DFT results

Formula, Symmetry, System, Functional, Remark, Result
NaAuC2, P4/mmm, "(110) surface, 10.5 Å film", r2SCAN meta-GGA, -, electron affinity 3.89 eV
AgCo2Cu, I4/mmm, "neutral V_Ag, relative to the pure elements, supercell of 36 atoms", MACE-MPA-0 (machine-learned potential), -, defect formation energy 0.84 eV
MnCoPt4Ni8, P-1, -, HSE06 hybrid DFT, doubtful: it includes the strain energy of another functional's geometry, energy of formation -0.27 eV per atom
Au2Cu4PdSn5, P3m1, "Ni_Cu (site 1 of 4), 1 of 12 replaced", PET-OMat-S (machine-learned potential), -, substitution energy -0.44 eV
GeO4V, I-4, "neutral Ge_i, calculated in a cell of 30 atoms", HSE06 hybrid DFT, -, theoretical gap between filled and empty levels 2.362 eV; net spin moment of the cell 7 μB; largest spin moment on one atom 1.536 μB
HfTa5N6, P-3m1, "P substituting for N (site 3 of 3), 1 in 24", r2SCAN+SOC, doubtful: it includes the strain energy of another functional's geometry, substitution energy 2.29 eV
AgGe2Sr2, C2/m, "(010) surface plane, 9.3 Å slab", r2SCAN meta-GGA, -, work function 2.88 eV
GaNi4Ta, C2/m, "(010) surface plane, 7.8 Å slab", r2SCAN+rVV10, doubtful: it includes the strain energy of another functional's geometry, surface energy 2.87 J/m²
AlIrMo4Nb2, Pm, "neutral V_Al, calculated in a cell of 32 atoms", HSE06 hybrid DFT, -, density of states within about 0.4 eV of the Fermi level 0.787 states/eV per atom
BiC2Sc4Zn, P-6m2, -, MACE-MPA-0 (machine-learned potential), -, lowest optical phonon at the zone centre (negative if imaginary) 48.50 cm⁻¹
CaPdAuGa2, P4/nmm, "(100) surface, 8.4 Å film", DFT (PBEsol), -, work function 3.92 eV
Ni2Au3CuSn6, P-31m, "Li substituting for Au (next to 2 Ni and 6 Sn), 1 in 9", HSE06 hybrid DFT, -, density of states within about 0.4 eV of the Fermi level 0.314 states/eV per atom